At the r2SCAN level, Cu5Au6In (P2/m) shows a Vzz(In) of -4.14 ×10²¹ V/m², a (Vxx − Vyy)/Vzz at the In site of 0.82, a magnitude of the In quadrupole coupling constant of 77.3 MHz and an In NQR frequency ν_NQR (highest line) of 12.2 MHz.
According to r²SCAN+rVV10, BaAsF (C2/m, No. 12) has a magnitude of the As quadrupole coupling constant of 196 MHz, an As NQR frequency ν_NQR (highest line) of 98.6 MHz, a Vzz(F) of -1.33 ×10²¹ V/m² and a (Vxx − Vyy)/Vzz at the F site of 0.03.
According to r²SCAN+U, Bi3FeMo2O12 (C2/c) has a 6s orbital population per Bi atom (occupied states) of 1.8, a mean energy of the filled bismuth 6s states measured from the valence band edge of -7.83 eV, a 6p orbital population per Bi atom (occupied states) of 1.2, a mean energy of the filled bismuth 6p states measured from the valence band edge of -3.75 eV, a 3d orbital population per Fe atom (occupied states) of 5.7 and a mean energy of the filled iron 3d states measured from the valence band edge of -5.35 eV.
At the r²SCAN+rVV10 level, C10H20N6NiO8S2 (P-1, No. 2) shows a mean Ni Bader volume of 15.5 Å³, a mean C Bader volume of 6.6 Å³, a mean O Bader volume of 15.9 Å³, a mean N Bader volume of 13.2 Å³, a mean H Bader volume of 3.7 Å³ and a mean S Bader volume of 25.5 Å³.
According to r2SCAN, AgNi2Mg3 (P4/mmm, No. 123) has a magnetic moment of 0.00 μB/atom.
According to r²SCAN+SOC, InAg2YS4 (Imma, No. 74) has a SOC-induced valence-band spin splitting of 0.00 meV, a spin-splitting coefficient αVB of 0.00 eV Å, a spin splitting of the conduction band of 0.00 meV and a k-linear conduction-band spin-splitting coefficient of 0.00 eV Å.
According to r2SCAN, In3AgCu2Mg3 (P-62m, No. 189) has a ratio of absorption cross-section to particle volume for a small sphere suspended in water at wavelengths of 400 to 700 nm of 7.6 μm²/μm³ and a ratio of absorption cross-section to particle volume for a small sphere suspended in water at wavelengths of 700 to 1350 nm of 2.9 μm²/μm³.
According to r2SCAN, Cu3Dy3Sb4 (I-43d, No. 220) (remark: 4f levels left out) has a band gap pressure coefficient of -1.4 meV/GPa, a computed volumetric deformation potential of the energy gap of 0.12 eV, a computed hydrostatic deformation potential of the lowest direct gap (dE/d ln V) of -0.62 eV and a bulk modulus under hydrostatic loading of 84.6 GPa.